crystal, space group, theory, remark, mixing enthalpy with respect to P4/mmm PbSnSSe and P4/mmm PbSnSTe [meV per atom]
ordered PbSnSTe0.75Se0.25, #139, DFT (LDA), doubtful: the cell and its end members may not have kept one structure, 0.673